monoclinic Y₇RhNb₈O₃₂ [C2, #5], no spin
functional: r²SCANh
calculated E_gap: 2.97 eV

monoclinic Zr₄C₃ [C2/m, #12]
functional: PBEsol
shear modulus of elasticity: 116 GPa
Young's modulus: 287 GPa

hexagonal Cu₃Sn [P6₃/mmc, #194]
functional: r²SCAN
E_f: 0.03 eV/atom
observed: Cu3Sn (phase not stated): formation enthalpy = -8 kcal/mol (298 K)

monoclinic CsAs₃O₈ [C2/c, #15]
functional: r²SCAN+rVV10
density: 4.64 g/cm³
energy relative to the most stable decomposition products: -56 meV atom⁻¹
cohesion energy: 4.24 eV/atom

La2AsI2 [P-3m1]
functional: vdW-DF3-opt2
E_f: -1.59 eV/atom

tetragonal tellurium(001) slab [I4/mmm, #139]
functional: r²SCAN+D4
vacuum work function: 5.34 eV
observed: Te (A8, P3121): work function = 4.73 eV (thermionic)

rhombohedral CdIn₂SnO₆(101̄4) slab [R3, #146]
functional: r²SCAN
surface energy σ: 1.24 J m-2

orthorhombic RuNb₁₅N₁₆ [Fmm2, #42], dilute limit of Ru doping
functional: r²SCAN
enthalpy of solution of the dopant: 2.69 eV
dopant ΔH_sol at saturation: 2.69 eV
change in supercell volume induced by a single dopant atom: 0.4 Å3
dopant–vacancy binding energy: 0.32 eV

BiInTe [Pnma]
functional: a fit to the RPA's screening (on r²SCAN's bands)
inverse screening length: 1.13 Å⁻¹

monoclinic Cu₁₂AuO₄(PO₄)₃ [Cm, #8]
functional: r²SCAN
bulk elastic modulus: 66 GPa

cubic CuV₂Te₄(210) slab [Fd3̄m, #227]
functional: r²SCAN+rVV10
surface energy σ: 0.65 J m-2

LiLa2S3 [Pnma]
functional: r²SCAN
shear modulus of elasticity: 42 GPa
Young's modulus: 105 GPa